Calculated properties

Compound & Method & Remark & Migration energy of the substitutional copper–aluminum vacancy complex [eV] \\
\hline
bulk diffusion of Cu in Al & r2SCAN & this method missed its lab check & 0.65 \\